First-principles data

Calculations on charge-compensated Al-doped tetragonal Hf₀.₂₅Zr₀.₇₅O₂ (P42/nmc) with Al on 6.25% of cation sites and vacancies on 1.56% of O sites (stress-free, one quasi-random Zr23Hf7Al2O63 cell) with r²SCAN+rVV10 (remark: this method missed its lab check; the cell is held, and may deform if free) yield a mean static dielectric constant at fixed strain of 50.2, a minimum principal value of the static relative permittivity tensor at fixed strain of 18.8, an intermediate principal clamped static permittivity ε^S of 46.6 and a maximum principal value of the clamped static dielectric tensor (constant strain) of 85.1.